DFT results

cubic boron arsenide, germanium on the boron site (GeB), charge state +1; HSE (remark: from a small supercell, whose images affect the defect strongly); nearest-neighbor Ge–As distance (4 As atoms) 2.31 Å; harmonic germanium–arsenic stretch constant for the 4 closest arsenic atoms 13.2 eV/Å²